Calculated properties

MACE-MPA-0 (machine-learned potential) gives sodium lanthanum titanate [#123] (+0.8% uniaxial strain along [110]) an E_strain of 0.589 meV atom⁻¹ and a uniaxial stress (+ tensile, − compressive) of 1.976 GPa. r²SCAN predicts that cotunnite-type cadmium fluoride (+1% biaxial strain in the (010) plane) has an E_strain of 0.922 meV atom⁻¹ and an avg. in-plane stress (+ = tension) of 1.557 GPa. r²SCAN gives U4ReOsAl6 [#164] (+4.5% uniaxial strain along [0001]) (remark: doubtful) an E_strain of 20.31 meV atom⁻¹ and a uniaxial stress (+ tensile, − compressive) of 7.631 GPa. PBEsol gives KYbBr3 [#221] (+1.5% biaxial strain in the (111) plane) (remark: doubtful: two programs disagree under PBEsol) an E_strain of 1.386 meV atom⁻¹. MACE-MPA-0 (machine-learned potential) predicts that Ca3Zn2Ga [#164] (+1% biaxial strain in the (10-10) plane) has an E_strain of 1.093 meV atom⁻¹ and an avg. in-plane stress (+ = tension) of 0.692 GPa. PBEsol predicts that BaZnSb2 [#129] (+2.4% biaxial strain in the (001) plane) has an E_strain of 9.089 meV atom⁻¹ and an avg. in-plane stress (+ = tension) of 2.011 GPa. PET-OMAD-S (machine-learned potential) predicts that Zr4Rh4SbAs3 [P-43m] (-0.75% uniaxial strain along [001]) has an E_strain of 0.404 meV atom⁻¹ and a uniaxial stress (+ tensile, − compressive) of -0.934 GPa. PET-OMAD-S (machine-learned potential) gives Ti2InN MAX phase (+3% biaxial strain in the (0001) plane) an E_strain of 17.32 meV atom⁻¹ and an avg. in-plane stress (+ = tension) of 6.246 GPa.